Simulation summary

Calculations on LaPdAuGe<sub>2</sub>(001) (P4/nmm) (terminated by half a layer of Au over Ge) with r2SCAN yield a vertical relaxation of surface gold (negative towards the centre of the slab) of -0.52 Å.

Calculations on the (100) surface of KBaPO4 (Pnma) (ending in Ba over O) with r2SCAN yield a vertical relaxation of surface barium (negative towards the centre of the slab) of -0.17 Å.

With r2SCAN, we obtain for γ-Cu<sub>3</sub>Sn(111) (Fm-3m) (terminated by half a layer of Cu over Cu and Sn) a vertical relaxation of surface copper (negative towards the centre of the slab) of -0.43 Å.

With r2SCAN, we obtain for a (310)-oriented surface of AlF<sub>3</sub> (aluminium fluoride) (P4/mbm) (terminated by AlF<sub>3</sub> over 2 F) a vertical relaxation of surface aluminum (negative towards the centre of the slab) of -0.65 Å.

With r2SCAN, we obtain for the (101) surface of Ba2BiCoO6 (I4/mmm) (ending in half a plane of Bi over BaO2) a vertical relaxation of surface bismuth (negative towards the centre of the slab) of -0.02 Å.

Calculations on TbAuGe(10-10) (P6<sub>3</sub>mc) (terminated by half a layer of Tb over AuGe) with r2SCAN yield a vertical relaxation of surface terbium (negative towards the centre of the slab) of -0.42 Å.

With r2SCAN, we obtain for CaCr(PO<sub>4</sub>)<sub>2</sub>(11-2) (C2/m) (terminated by O over O) a vertical relaxation of surface oxygen (negative towards the centre of the slab) of -0.22 Å.

Calculations on a (010)-oriented surface of K(H<sub>2</sub>SO<sub>4</sub>)(HSO<sub>4</sub>) (P2<sub>1</sub>/c) (terminated by O over half a layer of S<sub>2</sub>O<sub>4</sub>, H, H, O and HO) with r2SCAN yield a vertical relaxation of surface oxygen (negative towards the centre of the slab) of -0.22 Å.

Calculations on a (112)-oriented surface of NiSO<sub>4</sub> (nickel(II) sulfate) (Cmcm) (terminated by O over O) with r2SCAN+U yield a vertical relaxation of surface oxygen (negative towards the centre of the slab) of 0.10 Å.

Calculations on the (010) surface of Sr2NdBiO6 (P21/c) (ending in O over O and SrO) with r2SCAN yield a vertical relaxation of surface oxygen (negative towards the centre of the slab) of -0.44 Å.

Calculations on TmBe<sub>13</sub>(110) (Fm-3c) (terminated by Be over 2 Be) with r2SCAN yield a vertical relaxation of surface beryllium (negative towards the centre of the slab) of -0.19 Å.

With r2SCAN, we obtain for Y<sub>2</sub>Cu<sub>2</sub>O<sub>5</sub>(010) (Pnma) (terminated by Y over 2 O) a vertical relaxation of surface yttrium (negative towards the centre of the slab) of -0.71 Å.

With r2SCAN, we obtain for the (10-10) surface of Sr3Mn2WO9 (P-3m1) (ending in half a plane of O over SrMnO, 2 O and SrWO) a vertical relaxation of surface oxygen (negative towards the centre of the slab) of -0.21 Å.

Calculations on AgHg<sub>2</sub>AlS<sub>4</sub>(001) (I-42m) (terminated by half a layer of Hg over 2 S) with r2SCAN yield a vertical relaxation of surface mercury (negative towards the centre of the slab) of -1.20 Å.

Calculations on the (001) surface of Ca4Mn2O7 (Cmce) (ending in O over Ca2MnO2) with r2SCAN+U yield a vertical relaxation of surface oxygen (negative towards the centre of the slab) of 0.00 Å.

With r2SCAN, we obtain for the (100) surface of La10S19 (P42/n) (ending in S over La2S2) a vertical relaxation of surface sulfur (negative towards the centre of the slab) of 0.21 Å.